Within HSE06 on r²SCAN geometries, an H atom (of a hydroxyl; nearest O at 0.992 and 1.65 Å; its O has Zn at 1.89 Å (which has 4 O), Zn at 1.89 Å (4 O)) at interstitial H (charge +1; as a hydroxyl; nearest metals Zn at 2.3 Å, Ga at 2.4 Å, Zn at 2.5 Å, Ga at 2.7 Å and Ga at 3.2 Å) in amorphous Ga-Zn oxide (Ga:Zn = 2:1) (remark: such values missed their lab check, which had only other elements; a learned potential made the glass; includes a lasting rearrangement of the glass) is found to have a quadrupole coupling C_Q of ²H of 0.208 MHz and a field-gradient asymmetry η of 0.09.
An S atom (bonded to 2 H, and to Hf of the surface; donating an H bond to O) of intact adsorbed H2S on bare m-HfO2(001) surface (adsorbed at an areal density of 0.95/nm²) was studied in r²SCAN ΔSCF on r²SCAN+rVV10 geometries (remark: not checked against measurements; the surface is metastable, as it has a lower form; at best metastable, as a reacted form is lower), where its core-level S 2p3/2 binding-energy shift (relative to S bonded to 2 H in gaseous H2S) equals -0.71 eV, its initial-state part of the S 2p3/2 shift (relative to S bonded to 2 H in gaseous H2S) equals 1.37 eV and its final-state (screening) part of the S 2p3/2 shift (relative to S bonded to 2 H in gaseous H2S) equals -2.08 eV.
Within BEEF-vdW on rev-vdW-DF2 geometries, an ordered monolayer of the thiol C11H25NS (R-SH → RS* + H*, R = 11-aminoundecyl, H* on a surface anion) on adsorbate-free wurtzite-structure ZnO(10-10) (coverage 3.98 molecules nm⁻², 2 per surface cell) (remark: this kind of calculation missed its lab check; such changes were mostly too negative) is found to have a change in work function on coating (the step in the vacuum level, with no band bending) of -0.17 eV.
An In atom (neighbours O at 2.12, 2.15, 2.18, 2.21 and 2.22 Å; H at 1.80 Å; nearest metal In at 3.00 Å; 1.8 Å from the defect) at an O vacancy with one H 4.0 Å away (charge -1; as H on metal; the missing O was bonded to 4 In; the metals nearest to the vacant site are In at 1.7 Å, In at 1.9 Å, In at 2.0 Å, Zn at 3.7 Å and Ga at 3.8 Å) in amorphous In-Ga-Zn oxide (In:Ga:Zn = 4:1:1) was studied in HSE06 on r²SCAN geometries (remark: such values missed their lab check, which had only other elements; a learned potential made the glass; metals trap two of the electrons, and in HSE06 such forms are almost never as stable as charge +1), where its quadrupole coupling C_Q of ¹¹⁵In equals -167 MHz and its field-gradient asymmetry η equals 0.23.
Within r2SCAN, Ge on La's site next to Ge on La's site in hexagonal La2O3 in P-3m1 (in its lowest form at each charge) (remark: its two charges lie on unlike sites or axes; not checked against measurements) is found to have a transition level above valence band (0/-2) of 2.86 eV, a pressure coefficient of the transition level's height above the valence band (0/-2) of 48 meV/GPa and a pressure coefficient of the transition level's depth below the conduction band (0/-2) of -46 meV/GPa.
Within r2SCAN, germanium diffusing by the vacancy mechanism in AlV2C in No. 194 (substitutional on the Al site, paired with V_Al) (remark: not checked against measurements) is found to have a solute-vacancy binding energy (positive if they attract) of 0.29 eV.
Within PBEsol ΔSCF on r²SCAN+rVV10 geometries, a surface Ir atom (bonded to 9 Ir, and to C of the adsorbate; 0.2 Å above the adsorbate-free surface's top heavy atom) beside the adsorbed product of the step W(CO)6 → W(CO)5* + CO* on bare Ir(111) (coverage 0.98 per nm²) (remark: its lab check passed, but had no case like this; the product may have lower forms) is found to have a core-level Ir 4f7/2 binding energy (from the Fermi level, calibrated to one measured line) of 60.99 eV and a core-level Ir 4f7/2 binding-energy shift (relative to the substrate's own line) of 0.18 eV.
the gas-phase reaction MoCp2 + Si(OH)2(OSiH3)2 → MoH(OSi(OH)(OSiH3)2)Cp2 (second reactant: a molecular model of a geminal silanol; surface modeled: silica) was studied in ωB97X-D3(BJ), where its reaction entropy at 298 K and 1 bar equals -230.6 J/(mol K) and its zero-point contribution to the reaction enthalpy equals 10.4 kJ/mol.
Within transition-state theory on r²SCAN+rVV10, a single Co adatom on Cu(100) with Pd in a quarter of its top layer (remark: not checked against measurements; the added element's arrangement is assumed; the prefactor is assumed, and may be tenfold off) is found to have a rate per path of exchange with a surface atom (25 °C) of 0.0013 s⁻¹, a rate per path of exchange with a surface atom (100 °C) of 1.6 s⁻¹, a rate per path of exchange with a surface atom (250 °C) of 5800 s⁻¹ and a rate per path of exchange with a surface atom (400 °C) of 530000 s⁻¹.
Ag_4 cluster on the clean InP(110) surface (lowest-lying isomer found, unreacted with the support) was studied in rev-vdW-DF2 (remark: the same calculation in r2SCAN+rVV10 missed its lab check; an atom lies within the surface; includes a change of depth between the clusters), where its energy to detach one atom as an isolated adatom equals 0.77 eV and its energy to split into adsorbed clusters of 2 and 2 atoms equals 0.05 eV.
Within r²SCAN ΔSCF, an O atom (bonded to 1 Si at 1.67 Å and 2 Hf at 2.13 to 2.24 Å; bonded to the added Si; 4.4 Å into the monoclinic HfO2(001) from the electrode's outer plane) at Si on Hf's site (2.9 Å into the monoclinic HfO2(001) from the electrode's outer plane) in a stack of monoclinic HfO2(001) slab confined between the (001) faces of two Ti3AlC electrodes (remark: atoms' shifts narrowly missed their lab check; one small model of the interface; the stack's own moments are left out; the oxide's binding energies are probably too high) is found to have a core-level O 1s binding energy (from the Fermi level, calibrated to one measured line) of 532.65 eV.
A Ge_Ga-Fe_Ga pair in monoclinic Ga2O3 (charge 0, spin 2, on the Ga site with 4 O at a mean 1.84 Å and the Ga site with 6 O at a mean 2.00 Å, about C1 symmetry, nucleus: Fe with 6 O at 2.00 to 2.20 Å, part of the defect and with the most spin) was studied in HSE06, where its net spin on the atom (in its Voronoi cell) equals 3.700 electrons, its net s spin on the atom (in its PAW sphere) equals 0.016 electrons, its net p spin on the atom (in its PAW sphere) equals 0.017 electrons and its net d spin on the atom (in its PAW sphere) equals 3.640 electrons.
Within ωB97M-V//ωB97X-D3(BJ), the gas-phase ion-pair formation e⁻ + NiF(iPr-amd) → Ni(iPr-amd)⁺ + F⁻ + e⁻ (iPr-amd: N,N'-diisopropylacetamidinato) (remark: not checked against measurements) is found to have a thermochemical threshold energy at 0 K of 7.98 eV.
A C atom (in a molecule with no bond to the surface; bonded to 3 H and N; one of 10 alike) of intact adsorbed Ta(NMe2)5 on (101) surface of α-cristobalite SiO2 with a single-silanol density of 4.9 nm⁻² (adsorbed at an areal density of 0.61/nm²) was studied in r²SCAN+rVV10 (remark: at best metastable, as a reacted form is lower), where its shortest bond length C-H equals 1.09 Å, its longest bond length C-H equals 1.10 Å, its bond length C-N equals 1.45 Å and its height above the adsorbate-free surface's top heavy atom equals 5.7 Å.
Vanadium replacing hafnium in hafnon (HfSiO4) (charge -1, spin 1, about Cs symmetry, nucleus: O with 1 Si at 1.62 Å, 1 Hf at 2.10 Å and 1 V at 2.28 Å, 2.28 Å from the atom with the most spin) was studied in HSE06, where its principal ¹⁷O hyperfine value (smallest in size) equals 0.81 MHz, its principal ¹⁷O hyperfine value (middle in size) equals 0.96 MHz, its principal ¹⁷O hyperfine value (largest in size) equals 2.65 MHz and its core-polarization part of the isotropic ¹⁷O hyperfine coupling equals -0.90 MHz.
Within r2SCAN, a Bi_Zn center in ZnTe in No. 216 (ground-state configuration in each charge state) (remark: not checked against measurements) is found to have a relaxation volume (charge 0) of 28.3 Å³, a slope of the formation energy with tensile biaxial strain in the (001) plane (charge 0) of -81 meV/%, a slope of the formation energy with tensile strain under uniaxial stress along [110] (charge 0, minimum over orientations) of -50 meV/% and a slope of the formation energy with tensile strain under uniaxial stress along [110] (charge 0, maximum over orientations) of -30 meV/%.